Cr4As3 (space group Cm)
functional: DFT-r2SCAN
formation energy: -0.3 eV/atom

BaIr0.5Rh0.5In2 (space group Cmcm), random alloy
functional: DFT-r2SCAN
formation energy: -0.5 eV/atom

Al0.25Tb0.75B2 (space group P6/mmm), random solid solution
functional: DFT-r2SCAN
formation energy: -0.4 eV/atom

In3GaP4 (space group P-43m)
functional: DFT-r2SCAN
formation energy: -0.4 eV/atom

CePuCl5 (space group P2_1/m)
functional: r2SCAN+rVV10
formation energy: -2.5 eV/atom

BaNiZn (space group P4/nmm)
functional: r2SCAN+rVV10
formation energy: -0.1 eV/atom

InNbO4 (space group P2/c)
functional: DFT-r2SCAN
formation energy: -2.5 eV/atom

CaAg0.25Pt0.75Sb (space group Pnma), random alloy
functional: DFT-r2SCAN
formation energy: -1.0 eV/atom

Cu2Fe2Ge4O13 (space group P2_1/m)
functional: r2SCAN+U
formation energy: -1.6 eV/atom

Ag2NpI6 (space group R3)
functional: r2SCAN+rVV10
formation energy: -0.7 eV/atom

Zr0.5La0.5Ge (space group Pnma), random solid solution
functional: DFT-r2SCAN
formation energy: -0.8 eV/atom

AgAl0.5Sc0.5O2 (space group R-3m), random alloy
functional: DFT-r2SCAN
formation energy: -2.3 eV/atom

Bi2SbTe3 (space group P-3m1)
functional: r2SCAN+rVV10
formation energy: -0.2 eV/atom

Zn2TeSe (space group P-4m2)
functional: r2SCAN+rVV10
formation energy: -0.7 eV/atom

Cr0.75Mn0.25As (space group P6_3/mmc), random solid solution
functional: DFT-r2SCAN
formation energy: -0.4 eV/atom

NiCr2S4 (space group C2/m)
functional: DFT-r2SCAN
formation energy: -0.9 eV/atom

Ca0.125Sr0.875SiO3 (space group P-1), random solid solution
functional: DFT-r2SCAN
formation energy: -3.3 eV/atom

NaCl·H2O (space group Pmma)
functional: r2SCAN+rVV10
formation energy: -1.5 eV/atom

Mg0.5Mn0.5Se (space group P6_3mc), random solid solution
functional: r2SCAN+rVV10
formation energy: -1.2 eV/atom

W0.75Nb0.25 (space group Im-3m), random solid solution
functional: DFT-r2SCAN
formation energy: 0.0 eV/atom

BaAgP (space group P6_3/mmc)
functional: r2SCAN+rVV10
formation energy: -0.9 eV/atom

(Y0.75Bi0.25)2Ir2O7 (space group Fd-3m), random solid solution
functional: DFT-r2SCAN
formation energy: -2.0 eV/atom

tetragonal spinel CuMn2O4
functional: DFT-r2SCAN
formation energy: -1.7 eV/atom

Ta1.5Fe0.5B (space group I4/mcm), random alloy
functional: DFT-r2SCAN
remark: The cell didn't keep the structure that is given, since the atoms of one kind of site moved 0.27 Å together, so its values are those of a distorted form
formation energy: -0.4 eV/atom